Relaxed structures from a DFT study of the ligand transfer Cl* + CH3COOH → CH3COO* + HCl, which hands CH3COO to a top Cu atom (originally bonded to 3 Cl) on CuCl(110)

They can include metastable forms and reference structures, such as a clean host or a free molecule. Learned potentials proposed many of the starting structures, and made any amorphous part.

A slab (C2Cl40Cu40H4O2), relaxed in r2SCAN+rVV10 with the first 32 atoms held:
88
Lattice="13.0353 0 0 -4.3451 12.2898 0 0 0 25" pbc="T T F"
Cl 12.092 0.632 6
Cl 7.573 3.756 6.148
Cl -0.889 9.803 6.06
Cl 0.627 3.82 6.333
Cl 3.107 6.953 6.313
Cl 5.099 0.715 6.448
Cl 9.608 7.147 6.45
Cl 5.309 10.296 6.463
Cu 8.016 5.711 7.099
Cu 1.366 5.764 7.077
Cu 10.294 0.225 7.223
Cu 11.758 2.483 7.181
Cu 5.871 2.699 7.224
Cu 3.611 8.974 7.188
Cu -2.691 9.455 7.329
Cu -1.094 11.67 7.266
Cu 2.145 3.43 7.918
Cu 6.045 8.844 7.964
Cu 6.531 0.424 8.143
Cu -1.965 7.074 8.071
Cl 1.945 0.923 8.221
Cl 4.275 4.064 8.2
Cu 4.342 6.754 8.201
Cu 12.612 0.35 8.257
Cu 8.169 3.28 8.26
Cl 10.572 4.003 8.264
Cu -0.366 9.421 8.283
Cl 8.449 10.142 8.255
Cl 1.986 10.181 8.281
Cl 8.697 0.835 8.622
Cl 6.624 6.789 8.587
Cl 0.17 7.002 8.607
Cu 11.763 2.775 9.721
Cu 3.285 9.031 9.742
Cu 5.484 2.902 9.756
Cu -1.442 11.906 9.782
Cu -3.115 9.556 9.874
Cl 0.974 3.728 10.016
Cl 5.43 9.924 10.122
Cl 5.285 0.676 10.197
Cl 9.866 7.053 10.173
Cl 3.229 6.825 10.266
Cl 11.859 0.629 10.383
Cl 7.56 3.827 10.36
Cl -0.93 9.844 10.473
Cu 1.073 5.905 10.728
Cu 5.271 12.124 10.723
Cu 7.901 6.094 10.761
Cl 2.268 0.779 11.807
Cl 4.283 3.741 11.861
Cl 11.047 3.888 11.896
Cl 2.368 10.04 11.914
Cl 8.678 10.017 11.969
Cu 1.817 3.508 12.086
Cu 10.537 6.269 12.235
Cl 6.347 7.034 12.187
Cu 6.318 9.538 12.173
Cu 5.825 0.226 12.334
Cl 8.394 0.891 12.286
Cl -0.153 6.975 12.282
Cu 8.904 4.047 12.397
Cu 3.983 5.905 12.367
Cu 0.205 0.481 12.485
Cu 0.339 10.1 12.692
Cu 1.562 5.845 13.241
Cu 9.752 8.56 13.221
Cu 5.241 11.604 13.223
Cu -0.448 2.827 13.261
Cu 5.714 2.782 13.311
Cu 8.194 6.368 13.264
Cu 3.976 9.312 13.28
Cu -0.831 12.179 13.603
Cl 11.649 0.859 13.961
Cl 7.424 4.083 14.026
Cl 3.262 7.183 14.04
Cl -1.355 9.923 14.035
Cl 1.296 3.812 14.248
Cl 5.421 0.866 14.426
Cl 5.829 9.862 14.423
Cl 10.006 6.773 14.486
O 1.979 0.562 14.863
H -0.104 0.62 15.767
C 1.731 0.326 16.039
O 0.499 0.408 16.513
H -1.288 11.177 16.799
H 3.632 0.541 16.942
C -1.594 12.198 17.041
H -1.987 12.229 18.053

A slab (C2Cl39Cu40H3O2), relaxed in r2SCAN+rVV10 with the first 32 atoms held:
86
Lattice="13.0353 0 0 -4.3451 12.2898 0 0 0 25" pbc="T T F"
Cl 12.092 0.632 6
Cl 7.573 3.756 6.148
Cl -0.889 9.803 6.06
Cl 0.627 3.82 6.333
Cl 3.107 6.953 6.313
Cl 5.099 0.715 6.448
Cl 9.608 7.147 6.45
Cl 5.309 10.296 6.463
Cu 8.016 5.711 7.099
Cu 1.366 5.764 7.077
Cu 10.294 0.225 7.223
Cu 11.758 2.483 7.181
Cu 5.871 2.699 7.224
Cu 3.611 8.974 7.188
Cu -2.691 9.455 7.329
Cu -1.094 11.67 7.266
Cu 2.145 3.43 7.918
Cu 6.045 8.844 7.964
Cu 6.531 0.424 8.143
Cu -1.965 7.074 8.071
Cl 1.945 0.923 8.221
Cl 4.275 4.064 8.2
Cu 4.342 6.754 8.201
Cu 12.612 0.35 8.257
Cu 8.169 3.28 8.26
Cl 10.572 4.003 8.264
Cu -0.366 9.421 8.283
Cl 8.449 10.142 8.255
Cl 1.986 10.181 8.281
Cl 8.697 0.835 8.622
Cl 6.624 6.789 8.587
Cl 0.17 7.002 8.607
Cu 5.5 2.777 9.7
Cu 11.787 2.808 9.738
Cu 3.296 9.069 9.747
Cu -1.362 12.019 9.827
Cu -3.161 9.394 9.852
Cl 0.937 3.774 10.017
Cl 5.416 9.959 10.13
Cl 5.343 0.55 10.233
Cl 9.852 6.989 10.184
Cl 3.231 6.835 10.279
Cl 11.81 0.639 10.368
Cl 7.538 3.832 10.358
Cl -0.999 9.871 10.44
Cu 7.844 6.107 10.809
Cu 5.184 12.146 10.758
Cu 1.134 5.911 10.869
Cl 4.176 3.486 11.584
Cl 2.182 0.728 11.862
Cl 11.004 3.867 11.914
Cl 2.243 9.831 11.911
Cl 8.648 10.003 11.953
Cu 1.845 3.7 12.11
Cu 3.599 5.781 12.177
Cl 6.351 7.113 12.21
Cu 6.305 9.564 12.194
Cl 8.355 0.931 12.341
Cu 10.457 6.249 12.28
Cl -0.214 7.036 12.295
Cu 0.101 0.275 12.416
Cu 5.916 0.766 12.38
Cu 8.848 4.063 12.386
Cu 0.206 9.762 12.711
Cu -0.582 2.651 13.246
Cu 3.957 9.819 13.169
Cu 8.145 6.386 13.323
Cu 9.707 8.585 13.255
Cu 5.499 11.803 13.255
Cu 5.474 3.355 13.422
Cu 1.433 6.147 13.443
Cu -0.661 12.116 13.376
O 4.234 5.291 13.94
Cl 11.696 0.674 14.044
Cl 7.453 4.15 14.095
Cl -1.444 10.094 14.075
Cl 1.102 3.739 14.18
Cl 5.128 1.211 14.386
Cl 5.669 9.828 14.442
Cl 9.999 6.817 14.514
O 2.633 6.493 14.913
C 3.703 5.836 14.966
H 5.472 5.753 16.158
C 4.394 5.647 16.28
H 4.203 4.626 16.618
H 4.013 6.342 17.022

A slab (C2Cl40Cu40H4O2), relaxed in r2SCAN+rVV10 with the first 32 atoms held:
88
Lattice="13.0353 0 0 -4.3451 12.2898 0 0 0 25" pbc="T T F"
Cl 12.092 0.632 6
Cl 7.573 3.756 6.148
Cl -0.889 9.803 6.06
Cl 0.627 3.82 6.333
Cl 3.107 6.953 6.313
Cl 5.099 0.715 6.448
Cl 9.608 7.147 6.45
Cl 5.309 10.296 6.463
Cu 8.016 5.711 7.099
Cu 1.366 5.764 7.077
Cu 10.294 0.225 7.223
Cu 11.758 2.483 7.181
Cu 5.871 2.699 7.224
Cu 3.611 8.974 7.188
Cu -2.691 9.455 7.329
Cu -1.094 11.67 7.266
Cu 2.145 3.43 7.918
Cu 6.045 8.844 7.964
Cu 6.531 0.424 8.143
Cu -1.965 7.074 8.071
Cl 1.945 0.923 8.221
Cl 4.275 4.064 8.2
Cu 4.342 6.754 8.201
Cu 12.612 0.35 8.257
Cu 8.169 3.28 8.26
Cl 10.572 4.003 8.264
Cu -0.366 9.421 8.283
Cl 8.449 10.142 8.255
Cl 1.986 10.181 8.281
Cl 8.697 0.835 8.622
Cl 6.624 6.789 8.587
Cl 0.17 7.002 8.607
Cu 11.801 2.791 9.72
Cu 5.503 2.902 9.728
Cu 3.251 9.062 9.786
Cu -1.345 12.071 9.847
Cu -3.178 9.397 9.862
Cl 0.991 3.724 10.047
Cl 5.431 9.896 10.129
Cl 5.303 0.684 10.209
Cl 9.852 6.996 10.171
Cl 3.249 6.832 10.262
Cl 11.86 0.628 10.38
Cl 7.568 3.822 10.356
Cl -1.016 9.907 10.418
Cu 1.118 5.912 10.715
Cu 5.263 12.078 10.732
Cu 7.848 6.103 10.764
Cl 2.238 0.758 11.942
Cl 4.393 3.689 11.852
Cl 11.056 3.883 11.888
Cl 2.258 9.983 11.895
Cl 8.634 9.946 11.962
Cu 2.094 3.659 12.067
Cu 10.532 6.256 12.243
Cl -0.166 7.039 12.238
Cl 6.324 6.97 12.241
Cu 6.263 9.479 12.198
Cu 6.027 0.543 12.313
Cl 8.432 0.889 12.29
Cu 8.902 4.077 12.339
Cu 0.149 0.215 12.441
Cu 3.844 5.791 12.362
Cu 0.206 9.558 12.605
Cu 3.899 9.4 13.236
Cu 5.326 11.603 13.246
Cu -0.704 2.543 13.283
Cu 1.472 5.812 13.277
Cu 8.212 6.394 13.254
Cu 9.769 8.557 13.258
Cu -0.611 11.933 13.269
Cu 5.466 2.792 13.716
Cl 11.653 0.571 14.003
Cl 7.487 3.947 14.025
Cl 3.166 7.152 13.99
Cl -1.42 9.932 14.041
Cl 1.016 3.743 14.063
Cl 5.396 0.632 14.424
Cl 5.715 9.744 14.437
Cl 10.013 6.724 14.492
O 4.262 3.745 15.125
H 6.184 5.01 15.415
C 4.402 4.659 15.928
O 5.524 5.355 16.051
H 2.382 4.678 16.569
C 3.341 5.072 16.889
H 3.311 6.156 16.978
H 3.588 4.663 17.871

A slab (C2Cl40Cu40H4O2), relaxed in r2SCAN+rVV10 with the first 32 atoms held:
88
Lattice="13.0353 0 0 -4.3451 12.2898 0 0 0 25" pbc="T T F"
Cl 12.092 0.632 6
Cl 7.573 3.756 6.148
Cl -0.889 9.803 6.06
Cl 0.627 3.82 6.333
Cl 3.107 6.953 6.313
Cl 5.099 0.715 6.448
Cl 9.608 7.147 6.45
Cl 5.309 10.296 6.463
Cu 8.016 5.711 7.099
Cu 1.366 5.764 7.077
Cu 10.294 0.225 7.223
Cu 11.758 2.483 7.181
Cu 5.871 2.699 7.224
Cu 3.611 8.974 7.188
Cu -2.691 9.455 7.329
Cu -1.094 11.67 7.266
Cu 2.145 3.43 7.918
Cu 6.045 8.844 7.964
Cu 6.531 0.424 8.143
Cu -1.965 7.074 8.071
Cl 1.945 0.923 8.221
Cl 4.275 4.064 8.2
Cu 4.342 6.754 8.201
Cu 12.612 0.35 8.257
Cu 8.169 3.28 8.26
Cl 10.572 4.003 8.264
Cu -0.366 9.421 8.283
Cl 8.449 10.142 8.255
Cl 1.986 10.181 8.281
Cl 8.697 0.835 8.622
Cl 6.624 6.789 8.587
Cl 0.17 7.002 8.607
Cu 11.808 2.799 9.72
Cu 5.565 2.949 9.717
Cu 3.258 9.054 9.778
Cu -1.315 12.102 9.849
Cu -3.207 9.349 9.867
Cl 0.992 3.739 10.044
Cl 5.432 9.901 10.136
Cl 5.299 0.715 10.191
Cl 9.842 6.971 10.179
Cl 3.257 6.837 10.277
Cl 11.872 0.635 10.383
Cl 7.615 3.817 10.371
Cl -1.04 9.92 10.405
Cu 1.113 5.945 10.697
Cu 5.285 12.093 10.712
Cu 7.845 6.094 10.818
Cl 4.438 3.719 11.837
Cl 11.051 3.879 11.886
Cl 2.244 10.029 11.897
Cl 2.257 0.761 11.953
Cu 2.161 3.757 12.022
Cl 8.636 9.956 11.958
Cl -0.189 7.031 12.237
Cu 6.266 9.461 12.202
Cu 6.055 0.474 12.272
Cl 8.447 0.903 12.283
Cu 10.399 6.238 12.274
Cl 6.312 6.971 12.253
Cu 0.167 0.198 12.439
Cu 8.925 3.838 12.445
Cu 3.943 5.827 12.433
Cu 0.18 9.487 12.547
Cu 1.516 5.875 13.248
Cu 3.895 9.424 13.225
Cu 5.353 11.614 13.229
Cu -0.597 11.891 13.213
Cu -0.695 2.542 13.265
Cu 9.784 8.601 13.266
Cu 8.077 6.087 13.351
Cu 5.475 2.726 13.664
Cl 11.674 0.577 14.005
Cl 1.032 3.772 13.998
Cl 3.173 7.206 14.012
Cl 7.46 3.9 14.075
Cl -1.378 9.92 14.063
Cl 5.443 0.556 14.41
Cl 5.716 9.764 14.433
Cl 9.913 6.755 14.466
O 4.35 3.842 15.029
H 3.871 1.675 15.672
C 3.612 3.52 15.951
O 3.366 2.256 16.273
H 2.926 5.479 16.37
C 2.936 4.501 16.843
H 1.928 4.167 17.082
H 3.498 4.561 17.778
